| formula | space group | case | method | remark | formation energy [eV] |
|---|---|---|---|---|---|
| SrRuIrO6 | P312 | Kr_i^×, pure-element reservoirs, 27-atom supercell | r2SCAN+D3(BJ) | doubtful | 4.38 |
| Hf5C4N | C2/m | O_i^×, pure-element reservoirs, 30-atom supercell | SevenNet-l3i5 (machine-learned potential) | - | 0.72 |
| BaIrRhSi2 | I-4m2 | V_Rh^×, pure-element reservoirs, 25-atom supercell | PBEsol | - | 2.37 |
| TaNb2W2Mo | Amm2 | V_Mo^×, pure-element reservoirs, 24-atom supercell | r2SCAN+SOC | - | 3.82 |
| γ-PbGe4O9 | - | V_O^× (site 5 of 5), pure-element reservoirs, 28-atom supercell | r2SCAN | - | 3.52 |
| Fe5GaAl2 | I4/mmm | V_Al^×, pure-element reservoirs, 32-atom supercell | PBEsol | - | 3.17 |
| Hf5Ti5Ge6 | Amm2 | O_i^×, pure-element reservoirs, 32-atom supercell | PBEsol | - | -5.55 |
| SnSi3C | C2/m | neutral Si vacancy (next to 1 C), 30-atom cell, from the pure elements | BLYP | doubtful: it includes the strain energy of another functional's geometry | -2.49 |
| Sn4BiTe5 | R-3m | V_Sn^× (site 1 of 2), pure-element reservoirs, 30-atom supercell | vdW-DF-cx | doubtful: it includes the strain energy of another functional's geometry | -0.09 |
| CaPtPdAl2 | P4/nmm | Pt_Al^× (4-fold site), pure-element reservoirs, 30-atom supercell | PET-MAD-S 1.6 (machine-learned potential) | - | 0.86 |
| FePt3 | P6_3/mmc | V_Fe^×, Pt-rich case, periodic cell with 24 atoms | PBEsol | - | 0.91 |
| Zr3NbSi4C8 | Pm | V_Si^× (site 4 of 4), pure-element reservoirs, 32-atom supercell | SevenNet-0 (machine-learned potential) | - | 4.12 |
| Ca6GeO8 | Fm-3m | V_O^× (6-fold site), pure-element reservoirs, 30-atom supercell | SevenNet-0 (machine-learned potential) | - | 7.40 |
| BaPd4B | Pnma | V_B^×, pure-element reservoirs, 24-atom supercell | r2SCAN+rVV10 | - | 1.39 |
| FePt2Ni | P4/mmm | Fe_Pt^×, pure-element reservoirs, 32-atom supercell | PBEsol | - | 0.25 |
| Sr2IrGaO6 | C2/m | V_Sr^×, pure-element reservoirs, 30-atom supercell | vdW-DF2 | doubtful: it includes the strain energy of another functional's geometry | 7.27 |
| TaIrCo6 | P4/mmm | Ir_Ta^×, pure-element reservoirs, 32-atom supercell | PET-OMat-S (machine-learned potential) | - | 1.18 |
| SrMg6Au4 | P-6m2 | neutral Mg-on-Au antisite (9-fold site), 33-atom cell, from the pure elements | MACE-MPA-0 (machine-learned potential) | - | 2.50 |
| La2CuZnSi2 | P-6m2 | neutral Si-on-Cu antisite, 24-atom cell, from the pure elements | PBEsol | - | -1.15 |
| YZr3N4 | Cmmm | V_N^× (next to 1 Y and 5 Zr), pure-element reservoirs, 32-atom supercell | HSE06 | doubtful: it includes the strain energy of another functional's geometry | 3.42 |
| ZrTi7C4 | Pm | V_C^× (site 3 of 3), pure-element reservoirs, 36-atom supercell | r2SCAN | - | 3.24 |
| Ba4SrIn6 | P-6m2 | V_In^× (5-fold site), pure-element reservoirs, 33-atom supercell | PBEsol | - | 1.04 |
| La4Pt3Cu | Pmm2 | neutral Pt vacancy (site 1 of 3), 32-atom cell, from the pure elements | r2SCAN | - | 2.44 |
| RuCo2Ni | P3m1 | Ru_Co^× (next to 9 Co and 3 Ru), pure-element reservoirs, 36-atom supercell | r2SCAN+rVV10 | doubtful: it includes the strain energy of another functional's geometry | 0.12 |
| Mg4Ta3TiN8 | R-3m | Ti_Mg^× (site 1 of 2), pure-element reservoirs, 32-atom supercell | HSE06 | doubtful: it includes the strain energy of another functional's geometry | -1.03 |
| Rb3NbSe3Te | R3m | Te_Se^×, pure-element reservoirs, 32-atom supercell | SCAN+rVV10 | doubtful: it includes the strain energy of another functional's geometry | 0.71 |
| Al7P3As4 | P1 | H_i^×, pure-element reservoirs, 28-atom supercell | r2SCAN | - | 2.02 |
| Ge10SiC | Cm | neutral Ge vacancy (site 2 of 10), 36-atom cell, from the pure elements | r2SCAN | - | 2.49 |
| BaZrGeO5 | C2/c | H_i^×, pure-element reservoirs, 32-atom supercell | SevenNet-l3i5 (machine-learned potential) | - | 0.53 |
| In6NP5 | P3m1 | N_In^× (site 1 of 6), pure-element reservoirs, 36-atom supercell | SevenNet-l3i5 (machine-learned potential) | - | 2.94 |
| Sn2Ge3SiN8 | R3m | V_Sn^× (6-fold site), pure-element reservoirs, 28-atom supercell | SCAN+rVV10 | doubtful: it includes the strain energy of another functional's geometry | 6.39 |
| Ge2C | P2_1 | V_Ge^× (next to 2 C), Ge-rich case, periodic cell with 24 atoms | PBEsol | - | 1.24 |